Computed values

1. oxygen-vacancy–nitrogen complex near the interface of SiO2-capped GaN(1-100), 0.7 Å into the amorphous SiO2 from interface 1: HISS (remark: one site in one model; includes a wider rearrangement of the stack; the same calculation in HSE06 missed its lab check) 0/-1 trap level above the GaN valence band edge 2.13 eV